Crystal  Symmetry  Method  Remark  Formation energy [eV atom⁻¹]
Mg<sub>3</sub>Y<sub>3</sub>CuSi<sub>2</sub> (magnesium yttrium copper silicide)  P-62m, hexagonal  PET-OMat-S (machine-learned potential)  -  -0.5
BeHg<sub>3</sub>Se<sub>2</sub>Te<sub>2</sub>  Pmm2, orthorhombic  r2SCAN+rVV10  -  -0.2
Ti<sub>6</sub>CSb  R-3, rhombohedral  vdW-DF-cx  -  -0.4
Zr<sub>2</sub>TiC<sub>3</sub> (zirconium titanium carbide)  Immm, orthorhombic  DFT (LDA)  doubtful: it includes the strain energy of another functional's geometry  -0.9
intermetallic YScIrNi  F-43m, cubic  DFT (LDA)  -  -0.7
HgCd<sub>4</sub>Se<sub>5</sub> (mercury cadmium selenide)  I-4, tetragonal  hybrid DFT (HSE06)  -  -0.7
LiLa<sub>2</sub>CuO<sub>2</sub>S<sub>2</sub>  P-4m2, tetragonal  hybrid DFT (HSE06)  doubtful: it includes the strain energy of another functional's geometry  -2.4
Ca<sub>2</sub>CdO<sub>3</sub> (calcium cadmium oxide)  Immm, orthorhombic  DFT (r2SCAN)  -  -2.6
Zr<sub>3</sub>SSe<sub>3</sub>Te<sub>2</sub>  P3m1, trigonal  DFT (LDA)  -  -1.2
VPtSi  P63/mmc  DFT (r2SCAN)  -  -0.6
Zn<sub>4</sub>TeSe<sub>3</sub>  Pm-3m, cubic  PET-OMat-S (machine-learned potential)  -  -0.3
AlGeTe<sub>2</sub>  R-3m, rhombohedral  hybrid DFT (HSE06)  -  -0.1